Calculated properties

Calculations on ordered CdSe0.75Te0.25 (#65) with PBEsol yield a computed band gap of 0.00 eV.
Measurements on unstrained B (phase not stated) find a static permittivity of 13 (at 0.5 MHz). With PBEsol, we obtain for α-B (R-3m) (-2.4% biaxial strain in the (0001) plane) (remark: doubtful) a static dielectric constant of 9.7.
Calculations on Co3 Pd1 (#71) with MACE-MPA-0 (machine-learned potential) yield a volume of 12.2 Å³/atom.
Calculations on C2 Si1 Ti2 W1 (#187) with HSE06 yield a computed band gap of 0.00 eV.